Calculated properties

Formula & Space group & Theory & Remark & Result \\
\hline
Ti3IrO & I4/mcm & DFT-r2SCAN & the magnetic order is undecided & magnetic moment 0.00 μB per atom \\
Ba2SrUO6 & P21/c & r2SCAN+rVV10 & - & shear modulus 41 GPa; Young's modulus 109 GPa \\
Fe3Ni13 & P-6m2 & DFT-r2SCAN & - & energy of the cheapest swap of two unlike atoms -0.05 eV \\
Zr2ZnAs & P21/m & DFT-r2SCAN & - & bulk modulus 130 GPa \\